DFT results

splitting of chemisorbed COH into adsorbed CO and a hydrogen adatom on Al-terminated NiAl(100)
functional: r2SCAN+rVV10//rev-vdW-DF2
remark: the same calculation in rev-vdW-DF2 missed its lab check; only an estimate, as no saddle converged
activation energy from the adsorbed reactant: 0.74 eV

reaction Sc(Me-amd)3* → Sc(CH3NC(CH3)NCH2)(Me-amd)2* + H* on Al/Sc-terminated Al3Sc(111) precovered with 2.5 CH3CH(CH2)CH3 per nm², 2.03 nm² cell, Me-amd: N,N'-dimethylacetamidinate
functional: rev-vdW-DF2
remark: this method missed its lab check on clean surfaces' barriers
activation energy from the adsorbed reactant: 0.95 eV
Ea,app (from the gas-phase reactant): -0.91 eV
difference in gas-referenced transition-state energy between the covered and clean surfaces (covered − clean): 0.78 eV

the reaction Al(C2H5)2(acac)* → Al(C2H5)2* + acac* on Al/Cu-terminated θ-CuAl2(101), acac: acetylacetonate
functional: r2SCAN+rVV10//rev-vdW-DF2
remark: the same calculation in rev-vdW-DF2 missed its lab check; the barrier may be far too high, as the path may not begin at the reactant's lowest pose; DFT didn't follow the whole path
activation energy from the adsorbed reactant: 0.81 eV
Ea,app (from the gas-phase reactant): -0.57 eV

reaction Al(N(CH3)2)3* → Al(N(CH3)2)2* + N(CH3)2* on Al-terminated RuAl(100) precovered with 1.9 acac per nm², 1.61 nm² cell, acac: acetylacetonate
functional: RPBE//rev-vdW-DF2
remark: the barrier may be far too high, as the path may not begin at the reactant's lowest pose; the layer rearranges into a higher form than its reference, and a lower one may exist; the reactant is unbound in this method, so this means little
activation energy from the adsorbed reactant: 0.52 eV

formation of SiCl* and H* from SiHCl* on the Co/Si-terminated CoSi(100) slab at an initial coverage of 13.7 Si* per nm², cell cross-section 1.17 nm^2
functional: RPBE//rev-vdW-DF2
remark: the surface itself rearranges
activation energy from the adsorbed reactant: 0.46 eV
reverse reaction barrier with respect to separately adsorbed products: 1.20 eV
difference in gas-referenced transition-state energy between the covered and clean surfaces (covered − clean): 0.59 eV

the reaction CH3NC(CH3)NCH2* → CH3NC(CH3)N* + CH2* on Ni/Si-terminated NiSi(010) (axes b < a < c)
functional: r2SCAN+rVV10//rev-vdW-DF2
remark: the same calculation in rev-vdW-DF2 missed its lab check
activation energy from the adsorbed reactant: 1.43 eV
Ea,app (from the gas-phase reactant): -2.95 eV

CH₃OH* → CH₃O* + H* on Ru(101̄5) with 2.4 Me-amd per nm², 1.69 nm² cell, Me-amd: N,N'-dimethylacetamidinate
functional: r2SCAN+rVV10//rev-vdW-DF2
remark: the same calculation in rev-vdW-DF2 missed its lab check on clean surfaces' barriers
activation energy from the adsorbed reactant: 0.66 eV
reverse reaction barrier with respect to separately adsorbed products: 1.36 eV

Ir(acac)(CO)₂(ads) → Ir(CH₃C(O)CC(CH₃)O)(CO)₂(ads) + H(ads) on Ir(211) at a preadsorbed Al coverage of 4.4 nm⁻², 1.82 nm² cell, acac: acetylacetonate
functional: r2SCAN+rVV10//rev-vdW-DF2
remark: the same calculation in rev-vdW-DF2 missed its lab check on clean surfaces' barriers; an adsorbed state may be short-lived; only an estimate, as no saddle converged
activation energy from the adsorbed reactant: 0.03 eV

reaction Cu(hfac)2* → Cu(CF3C(O)CC(CF3)O)(hfac)* + H* on Al/Cu-terminated η2-CuAl(001) (axes b < c < a), hfac: hexafluoroacetylacetonate
functional: RPBE//rev-vdW-DF2
remark: it probably has a faster way to split; only an estimate, as no saddle converged; further bonds break past the saddle
activation energy from the adsorbed reactant: 1.41 eV
Ea,app (from the gas-phase reactant): -1.22 eV

reaction AlCpI2* → AlCpI* + I* on Al-terminated Ni2Al3(10-11)
functional: RPBE//rev-vdW-DF2
remark: an adsorbate's ring lies on the surface, and has nearly left its metal
activation energy from the adsorbed reactant: 0.12 eV

the reaction cyclo[CH(SiH2)CHCHCHCH]* → (Cp)* + SiH2* on Si/Ti-terminated Ti5Si3(0001)
functional: RPBE//rev-vdW-DF2
remark: the program warned about an electronic state
activation energy from the adsorbed reactant: 0.73 eV

H abstraction, Mo((CH₃)₃CN)2(N(CH₃)₂)2(ads) → Mo((CH₃)₃CN)2(CH₃NCH₂)(N(CH₃)₂)(ads) + H(ads), on Mo(110) with 14.3 Zn atoms/nm² preadsorbed, cell cross-section 1.75 nm^2
functional: RPBE//rev-vdW-DF2
remark: the reactant is unbound in this method, so this means little
activation energy from the adsorbed reactant: 1.35 eV

elementary step CCHCH₂CHCCHCO* + * → CCHCH₂CHCCHC* + O* on Pt(111)
functional: RPBE//rev-vdW-DF2
activation energy from the adsorbed reactant: 3.00 eV

elementary step CHCHCCHCHCHCC* + * → CHCHCCCHCHCC* + H* on Rh(100)
functional: rev-vdW-DF2
remark: this method missed its lab check; a much lower path may exist
activation energy from the adsorbed reactant: 1.15 eV

the reaction CH3O* → HCHO* + H* on Al-terminated D023-ZrAl3(110)
functional: RPBE//rev-vdW-DF2
activation energy from the adsorbed reactant: 2.10 eV

the reaction Al(acac)I2* → Al(acac)I* + I* on Al/Ir-terminated IrAl(110), acac: acetylacetonate
functional: r2SCAN+rVV10//rev-vdW-DF2
remark: the same calculation in rev-vdW-DF2 missed its lab check
activation energy from the adsorbed reactant: 0.07 eV
Ea,app (from the gas-phase reactant): -2.80 eV